Calculated properties

We ran PBEsol on LaCuSeTe [R$\bar{3}$m] and found that its V/N is 26.1 Å^3/atom.
When ordered In$_{0.6}$Ga$_{0.4}$P$_{0.6}$As$_{0.4}$ [R3m] is calculated with r2SCAN, the V/N is 24.6 Å^3/atom.
We ran PBEsol on InAsS$_4$ [I$\bar{4}$] and found that its ΔH$_f$ is -0.20 eV/atom.
We ran MACE-MPA-0 (machine-learned potential) on Mn$_2$N [P6$_3$/mmc] (+3.6% equibiaxial strain in (0001), other strain components zero) and found that its softest optical mode frequency at q = 0 (negative if unstable) is 94.74 cm⁻¹.
When Pt4Pd6LiAu [I4/mmm] is calculated with BEEF-vdW, the ΔH$_f$ is -0.12 eV/atom.
We ran HSE06 on YCuSnS3 [#11] and found that its conduction-band effective mass is 0.78 m₀.
When ordered ZnSe$_{0.125}$Te$_{0.875}$ [P3m1] ((10$\bar{1}$0) biaxial strain, ε = -1%) is calculated with HSE06, the V/N is 27.9 Å^3/atom.
We ran vdW-DF3-opt1 on InGa2NSb2 [Cm] (remark: doubtful: it includes the strain energy of another functional's geometry) and found that its ΔH$_f$ is 0.02 eV/atom.
When Cu3Au-type MnNi$_3$ (+2% strain along the [001] axis, no transverse cell relaxation) is calculated with HISS (remark: doubtful: the run may have ended in a false, metastable or unconverged electronic or spin state), the softest optical mode frequency at q = 0 (negative if unstable) is 204.1 cm⁻¹.
When Ni$_6$Zn$_2$N [Fm$\bar{3}$m] is calculated with HSE06 (remark: without LO-TO splitting), the highest Γ-point phonon frequency is 605 cm⁻¹.
We ran PBEsol+DMFT on ZrTiNbGa [Cmm2] and found that its largest paramagnetic-state d-shell local moment at long times is 0.157 μ_B, its maximum instantaneous local moment of a d shell is 1.755 μ_B and its quasiparticle mass enhancement is 1.106.
When H3SBr [R3m] is calculated with optB88-vdW (remark: without LO-TO splitting), the highest Γ-point phonon frequency is 2175 cm⁻¹.
When Ga$_4$BAs$_5$ [I$\bar{4}$m2] (under uniaxial strain of +1% in the [100] direction) is calculated with GFN1-xTB (tight binding), the energy relative to the unstrained structure is 0.646 meV atom⁻¹ and the uniaxial tensile stress (negative in compression) is 0.949 GPa.
When Sc3AlSi2 [Immm] (+3.38% shear strain between [100] and [010]) is calculated with HSE06, the density of electronic states g(E) within roughly 0.2 eV on either side of the Fermi level is 0.448 states/eV per atom, the energy relative to the unstrained structure is 7.118 meV atom⁻¹ and the τ is 3.611 GPa.
Measurements on unstrained LiNbO3 (ferroelectric, R3c) find a = 5.15, c = 13.863 Å (single crystal, hexagonal axes). Measurements on unstrained LiNbO3 (trigonal 3m, R3c) find a density of 4.64 g/cm³ (single crystal). When ferroelectric LiNbO$_3$ ((11$\bar{2}$0) biaxial strain, ε = -1%) is calculated with HSE06, the c-axis length is 13.71 Å, the density ρ is 4.729 g/cm^3, the mean nearest-neighbour distance is 1.899 Å, the shortest bond length from Li to its first coordination sphere is 2.035 Å, the maximum first-shell bond length around lithium is 2.254 Å and the ε$_⊥$ (normal to the (11$\bar{2}$0) plane) is 0.627 %.
We ran HISS on ordered AlP$_{0.25}$As$_{0.5}$Sb$_{0.25}$ [P$\bar{4}$m2] (remark: doubtful) and found that its m$_h$* (harmonic average over directions) is 0.290 m₀.
We ran LDA on Sr$_2$MgTe$_3$ [P$\bar{3}$m1] and found that its ΔH$_f$ is -1.44 eV/atom.
We ran r2SCAN+D3(BJ)+SOC on La$_2$RhAuC [P4/mmm] and found that its ΔH$_f$ is -0.64 eV/atom.
When NaRhCl$_6$ [R$\bar{3}$] is calculated with rMS-RPBEl, the ΔH$_f$ is -0.53 eV/atom.
We ran PBEsol on YInS$_2$ [R$\bar{3}$m] (remark: without LO-TO splitting) and found that its highest Γ-point phonon frequency is 260 cm⁻¹.
When AgHg$_2$InS$_4$ [I$\bar{4}$2m] is calculated with r2SCAN (remark: without LO-TO splitting), the highest Γ-point phonon frequency is 306 cm⁻¹.
When LaPdCuZn [R3m] is calculated with RPA@r2SCAN, the ΔH$_f$ is -0.48 eV/atom.
We ran HSE06 on SbInF$_6$ [R$\bar{3}$] (lattice fixed to that of SbRhF$_6$) (remark: doubtful: it relaxed to a cell whose proportions differ from the given one's by over 8%) and found that its computed band gap is 4.45 eV.
When AuInTe$_2$ [P1] is calculated with DSH, the computed minimum vertical band gap is 1.681 eV.
When NbHfTaC$_3$ [Imm2] is calculated with PET-OMAD-S (machine-learned potential), the V/N is 11.3 Å^3/atom.
We ran BEEF-vdW on YMn2Zn [R3m] and found that its density of electronic states g(E) within roughly 0.2 eV on either side of the Fermi level is 0.847 states/eV per atom, its average Fermi velocity is 2.359 10⁵ m/s and its maximum local spin moment is 0.000 μ_B.
We ran PET-OMAD-S (machine-learned potential) on ordered Sn$_{0.25}$Ge$_{0.75}$S$_{0.5}$Se$_{0.5}$ [R3m] (6 GPa) (remark: without LO-TO splitting) and found that its highest Γ-point phonon frequency is 256 cm⁻¹.
We ran PET-MAD-S 1.6 (machine-learned potential) on ordered Mo$_2$Si$_{0.25}$Ge$_{0.75}$ [P422] and found that its bulk modulus is 199 GPa.
We ran r2SCAN on ZrSc$_2$Pt$_3$Pd$_3$In$_3$ [Imm2] ((100) biaxial strain, ε = +1%) and found that its maximum first-shell bond length around platinum is 2.888 Å and its ε$_⊥$ (normal to the (100) plane) is -0.991 %.
When Pd5Li [Cmmm] is calculated with SevenNet-l3i5 (machine-learned potential), the softest optical mode frequency at q = 0 (negative if unstable) is 109.6 cm⁻¹.
We ran r2SCAN on PbO [Fm$\bar{3}$m] (lattice fixed to that of BaO) and found that its mean nearest-neighbour distance is 2.772 Å and its mean Pb-site bond distance (CN = 6) is 2.772 Å.
We ran r2SCAN on RbGdIn2I6 [R3] and found that its softest optical mode frequency at q = 0 (negative if unstable) is 24.95 cm⁻¹.